## SrFeSbO$_{5}$ (C2/c)
HSE06 results
calculated least direct gap: 4.00 eV
density: 5.21 g/cm³
energy above competing phases: -1 meV/atom

## Zr$_{2}$Fe$_{3}$Si (P6$_{3}$/mmc), j: 1.1, double counting: fixed, bands: r2scan, kelvin: 600, wavelength: 5000
r2SCAN+DMFT at 600 K with J = 1.1 eV and a fixed double counting, paramagnetic, from the conductivity under 0.5 eV results
plasma energy of the conductivity under 0.5 eV by DMFT: 4.04 eV

## TiMo$_{6}$Ru (P4/mmm)
r2SCAN results
shear modulus: 92 GPa
Young's modulus: 245 GPa

## Zr$_{5}$Sn$_{3}$Si (P6$_{3}$/mcm)
r2SCAN+rVV10 results
formation energy: -0.81 eV per atom

## Ta$_{2}$MoS$_{6}$ (Cm)
PBEsol results
resistivity at 300 K of a square wire 8 nm wide, with spin-orbit coupling: 84.3 μΩ cm

## V$_{6}$Cr$_{5}$Al (Immm)
r2SCAN results
calculated band gap: 0.00 eV

## gallium phosphide
r2SCAN+rVV10 results
formation energy: -0.52 eV per atom
measured: formation enthalpy = -24.4 kcal/mol (sphalerite, 298 K, dissociation pressure)

## PrNi$_{2}$Sn$_{2}$ (I4/mmm)
r2SCAN results
formation energy: -0.50 eV per atom

## SiAsSe (P$\bar{1}$), temperature: 300, mass of: Se, mass: 32.1
Boltzmann equation in r2SCAN+rVV10, with Se's mass set to 32.1 results
mean lattice thermal conductivity at 300 K by the Boltzmann equation in r2SCAN, with one element's mass changed: 7.51 W/(m K)
lattice thermal conductivity in its best direction at 300 K by the Boltzmann equation in r2SCAN, with one element's mass changed: 14.34 W/(m K)
lattice thermal conductivity in its worst direction at 300 K by the Boltzmann equation in r2SCAN, with one element's mass changed: 1.34 W/(m K)
ratio of the best direction's lattice thermal conductivity to the worst's at 300 K by the Boltzmann equation in r2SCAN, with one element's mass changed: 10.69
mean lattice thermal conductivity with one isotope of each element at 300 K by the Boltzmann equation in r2SCAN, with one element's mass changed: 7.60 W/(m K)
mean width of the phonons, as a share of their frequency, at 300 K by the Boltzmann equation in r2SCAN, with one element's mass changed: 0.94 %

## Cd5Te4S (R3m)
HSE06 results
calculated band gap: 1.11 eV

## RbRhP (P4/nmm)
r2SCAN results
formation energy: -0.72 eV per atom

## HfNb$_{3}$C$_{4}$ (C2/m)
r2SCAN results
volume: 11.5 Å³ per atom